{"formula": "HfSi2", "sg": "Cmcm", "xc": "PBEsol + defect scattering theory", "remark": "not checked against measurements; may not be converged with the cell's size", "dilute-limit defect resistivity per at.% of excess Hf, compensated by vacancies on the Si 4c site whose nearest neighbour is Si, 2.39 Å away [uOhm cm]": 85.5}
{"formula": "AlHf", "sg": "Cmcm, orthorhombic", "xc": "PBEsol + defect scattering theory", "remark": "not checked against measurements", "residual resistivity per at.% excess Hf in the dilute limit, with Hf_Al antisite defects [uOhm cm]": 34.5, "residual resistivity per at.% excess Al in the dilute limit, with Al_Hf antisite defects [uOhm cm]": 31.7}